Simulation summary

When a sheet of ordered Zr0.5Ti0.5Se2 (biaxially strained in plane by +1%) is calculated with RPBE, the ionization potential is 5.41 eV.
We ran MACE-MPA-0 (machine-learned potential) on a sheet of AsSbSeTe2 (biaxially strained in plane by +6%) and found that its min. optical phonon freq. at Γ (imag. as negative) is -42.81 1/cm.
We ran GFN1-xTB (tight binding) on B1 indium arsenide and found that its C11 is 297.7 GPa, its C12 is -8.28 GPa and its C44 is -6.30 GPa.
We ran PW91 on Ba2LaIrO6 [Fm-3m] and found that its average DOS within approximately ±0.2 eV of the Fermi level is 0.363 states/eV per atom, its degree of spin polarisation around E_F is -83.68 % and its maximum local spin moment is 1.106 μB.